Computed values

formula  symmetry  case  method  remark  hafnium-177 hyperfine interaction tensor eigenvalue closest to zero [MHz]  ¹⁷⁷Hf HFC principal value A_ii (second largest in magnitude) [MHz]  principal component of A(¹⁷⁷Hf) with the largest absolute value [MHz]
monoclinic HfO2  P21/c  Y on Hf's site next to interstitial Li, charge -1, spin 1/2, about C1 symmetry, nucleus: Hf with 7 O at 2.08 to 2.26 Å, 3.21 Å from the atom with the most spin  HSE06 hybrid DFT  hardly checked against measurements for such a metal; this charge is never the stable one; the orbital term is left out, and may be large; the isotropic part lacks core polarization  -4.46  -20.1  -22.8
HfSiO₄ (hafnium orthosilicate)  I4₁/amd, no. 141  Mn_Hf, charge +2, spin 5/2, about Cs symmetry, nucleus: Hf with 8 O at 2.07 to 2.34 Å, 3.37 Å from the atom with the most spin  HSE06 hybrid DFT  hardly checked against measurements for such a metal; the isotropic part lacks core polarization  1.74  1.83  2.44